Calculated properties

HSE06 hybrid DFT gives the (11-20) surface of HgGa4Sb4Te [R3m] (6.5 Å film) a calculated direct gap Eg,dir of 1.092 eV.
HSE06 hybrid DFT predicts that a (0 0 1)-oriented surface of ScBiO3 [P2_1/c] (t_film = 3.8 Å) has a calculated direct gap Eg,dir of 5.304 eV.
PBE0@PBE predicts that a (11-20)-oriented surface of Cd2HgS3 [P3m1] (t_film = 6.2 Å) has a calculated direct gap Eg,dir of 2.994 eV.
HSE06 hybrid DFT predicts that a (0 1 0)-oriented surface of SrSn5Te6 [C2/m] (t_film = 13.5 Å) has a calculated direct gap Eg,dir of 1.020 eV.
DFT-LDA predicts that a (0 1 0)-oriented surface of NiSiSe [Pca2_1] (t_film = 11.4 Å) has a calculated direct gap Eg,dir of 0.467 eV.
DFT (PBEsol) gives AlSnO3 [P-31m] a calculated direct gap Eg,dir of 1.988 eV.
DFT (PBEsol) predicts that a (10-10) film of Na3Ba3AsSb2 (about 7 Å thick (on the ordered crystal's own axes), with Sr for the outermost Ba) (remark: doubtful: the gap is so narrow that the bands may be crossed or inverted) has a calculated direct gap Eg,dir of 0.173 eV.
sX-LDA gives a sheet of InSb3S6 [Cmc21] (1 layer) a calculated direct gap Eg,dir of 1.822 eV.